Simulation summary

Q: What does MACE-MPA-0 (machine-learned potential) give for ZrFeOs2B2 in Cmmm?
A: The enthalpy of formation is -0.39 eV per atom.

Q: What does PET-OMat-S+D3(BJ) (machine-learned potential) give for a neutral missing hydrogen atom (site 1 of 3) in LiH3NI in P2_1 (vs. pure elements, 24 atoms/cell)?
A: The formation enthalpy is 2.66 eV.

Q: What does DFT (r2SCAN) give for the (110) surface of WSnS3Te in Imm2 (10.5 Å thin film)?
A: The surface energy γ is 0.26 J/m².

Q: What does DFT (PBEsol) give for zinc-site gold in CrPd6Zn in Pmmm (sublattice concentration 1/4)?
A: The electronic DOS in a window of about ±0.4 eV centered on the Fermi energy is 1.030 states/eV per atom, the total spin moment per cell is 0.000 Bohr magnetons and the max. atomic spin moment m_s is 2.776 Bohr magnetons.